At the DFT-HSE06 level, Au on Ga's site in zinc-blende GaP [F-43m] (charge +1, spin 3/2, about Td symmetry, nucleus: Ga with 4 P at 2.35 to 2.37 Å, 3.85 Å from the atom with the most spin, mean of 12 alike) (remark: the ground state is unsure; the isotropic part lacks core polarization) shows a ⁶⁹Ga principal hyperfine coupling constant (smallest in magnitude) of -5.23 MHz, a middle principal value of A(⁶⁹Ga) by magnitude of -10.6 MHz and a principal value of A(⁶⁹Ga) with the greatest magnitude of -10.8 MHz.